otherwise clean Si(001)-(2×1) surface, reaction SiHCl2* → SiCl2* + H* (decomposition of an adsorbed fragment; the group's H moves to a surface Si atom that is three or more bonds from its site, and its Si atom bonds to a surface Si atom that is bonded to its site) at neighbouring atoms of two dimers in one row (Si-SiHCl2 and Si-H), surface cell area 2.36 nm² / RPBE//r²SCAN+rVV10 (remark: r2SCAN+rVV10 missed its lab check on barriers; a lower path may exist; the reference surface isn't in its lowest form; the reference surface relaxed to a lower form) / activation energy 0.88 eV / reverse barrier 1.69 eV
hydroxylated α-cristobalite SiO₂(101) with 4.9 single silanols per nm², reaction O-H* + VCl4 → O-VCl3* + HCl (first ligand exchange), surface cell area 1.63 nm² / HSE06-D3(BJ)//r²SCAN+rVV10 (remark: r2SCAN+rVV10 missed its lab check on barriers) / E_a from the adsorbed state 0.62 eV / transition-state energy relative to the separated reactants -0.10 eV / energy barrier of the reverse surface reaction, from adsorbed products 0.38 eV / energetic span of the reaction path, desorption included (largest rise from any state to a later one) 0.62 eV